Crystal  Space group  System  Method  Result
AlAs6Ga5  Cm  (001) plane strained biaxially by +1%, remaining dimensions unchanged  r²SCAN  average nearest-neighbor distance 2.464 Å; shortest Ga–X distance (X in the first shell) 2.458 Å; maximum first-shell Ga–neighbour separation r_max 2.484 Å
AgGaSSe  -  nanosheet  GGA-PBE  average nearest-neighbor distance 2.473 Å; z_max − z_min of the atomic positions 4.761 Å; lattice constant a 3.827 Å; Ag-site bond length averaged over the 4 nearest neighbours 2.518 Å
B2PrRu3  P6/mmm  (0001) plane strained biaxially by -3%, remaining dimensions unchanged  GGA-PBEsol  average nearest-neighbor distance 2.266 Å; shortest Ru–X distance (X in the first shell) 2.129 Å; maximum first-shell Ru–neighbour separation r_max 2.129 Å
CaHfNbO6Rb  F-43m  keeping the KCaHfNbO6 lattice  GGA-PBEsol  average nearest-neighbor distance 2.158 Å; Rb-site bond length averaged over the 12 nearest neighbours 2.850 Å
CaFe2O4  Cmcm  uniaxially strained by +2% along [001], zero transverse strain  GGA-PBEsol  average nearest-neighbor distance 2.004 Å; shortest O–X distance (X in the first shell) 1.909 Å; maximum first-shell O–neighbour separation r_max 2.091 Å
MoReS2Te2  P3m1  (0001) plane strained biaxially by -4.5%, remaining dimensions unchanged  PBE+D3(BJ)  average nearest-neighbor distance 2.485 Å; shortest S–X distance (X in the first shell) 2.342 Å; maximum first-shell S–neighbour separation r_max 2.371 Å
CoPdPt2Si4  Pm  (100) plane strained biaxially by +2%, remaining dimensions unchanged  GGA-PBE  average nearest-neighbor distance 2.397 Å; shortest Pt–X distance (X in the first shell) 2.427 Å; maximum first-shell Pt–neighbour separation r_max 3.019 Å
CPbSiSn  Pmm2  keeping the GeSiCSn lattice  GGA-PBE  average nearest-neighbor distance 2.113 Å; Pb-site bond length averaged over the 2 nearest neighbours 2.530 Å